With LAK on r²SCAN geometries, we obtain for an O atom (bonded to 2 In, 1 Ga and 1 Zn; to 1 In, 1 Ga and 1 Zn without the defect; 3.75 Å from the defect) at interstitial H (charge -1; as a hydroxyl; nearest metals Zn at 2.5 Å, Ga at 2.5 Å, In at 2.6 Å, In at 2.7 Å and Zn at 3.0 Å) in InGaZnO4 (amorphous, low density, 5.24 g/cm³) (remark: such values missed their lab check; a learned potential made the glass; metals trap two of the electrons, and in HSE06 such forms are almost never as stable as charge +1; includes a lasting rearrangement of the glass) a C_Q (e²qQ/h) of ¹⁷O of -2.64 MHz.